Calculated properties

CdCr2SnO6 [R3, No. 146]
functional: r²SCAN+U
distance between the nearest chromium and oxygen atoms: 1.97 Å
distance between the nearest tin and oxygen atoms: 2.04 Å
distance between the nearest cadmium and oxygen atoms: 2.18 Å

MgPd4Zn2Ga [P4/mmm, No. 123]
functional: r²SCAN
distance between the nearest palladium and gallium atoms: 2.63 Å
distance between the nearest palladium and zinc atoms: 2.63 Å
distance between the nearest magnesium and palladium atoms: 2.72 Å